PBEsol+DMFT run on Mn3Sn (P63/mmc), under +3.6% shear between [0001] and [1-100] finished: largest lasting moment of a d shell in the paramagnet = 2.053 μB, largest instantaneous moment of a d shell = 2.707 μB